DFT results

Crystal; System; Functional; Quadrupole coupling eQVzz/h of ²⁷Al [MHz]; Net spin on the atom (in its Voronoi cell) [electrons]
α-aluminum(III) oxide; complex formed by Mg substituting for Al and Mg substituting for Al, charge 0, spin 1, about Ci symmetry, nucleus: Al with 6 O at 1.83 to 2.01 Å, 1.84 Å from the atom with the most spin, mean of 2 alike; r²SCAN on HSE06 geometries; 3.11; -0.007
2H-aluminium nitride; Sr substituting for Al, charge +1, spin 1, about Cs symmetry, nucleus: Al with 4 N at 1.85 to 1.94 Å, 1.94 Å from the atom with the most spin, mean of 2 alike; r²SCAN on HSE06 geometries; 8.70; -0.002